InGa5Se4S2 (Cm); PBE+D3; direction-averaged hole mass mh (harmonic mean): 0.253 mₑ